First-principles data

crystal; space group; case; theory; remark; result
trigonal K6O2Se; #162; (11-20)-oriented surface, 6.9 Å film; LDA; doubtful: it includes the strain energy of another functional's geometry; surface energy per unit area 0.3 J/m^2
trigonal Ca3STe2; #164; (11-20)-oriented surface, 6.4 Å film; PBEsol; -; ionization energy 4.0 eV
rhombohedral Ba2PtNi; #160; (11-20)-oriented surface, 6.5 Å film; optPBE-vdW; doubtful: it includes the strain energy of another functional's geometry; surface energy per unit area 0.7 J/m^2
tetragonal Ca2PdZn4Si3; #115; silver at the zinc position (site 1 of 3), 1 in 12; r²SCAN; -; "a-axis length 4.094 Å; lattice parameter c 10.66 Å; mean dopant–neighbour distance over the 4 closest atoms 2.566 Å; relative change in mean atomic volume 0.760 %"
Ti2MnFePt2Al2; P-4m2; Ru substituting for Fe, 1 in 4; PBEsol; -; substitution energy E_sub -0.4 eV
c-BAs; -; (110)-oriented surface, 16.9 Å film; PET-OMAD-S (machine-learned potential); -; surface energy per unit area 1.6 J/m^2
trigonal In4Al2P3As3; #156; -; PBEsol; -; "calculated largest spacing between adjacent energy levels near the Fermi level 0.588 eV; calculated electronic gap between occupied and empty levels 0.588 eV"
LiCaGaF6; P312; (11-20) surface, 5.1 Å film; r²SCAN; -; ionization energy 8.7 eV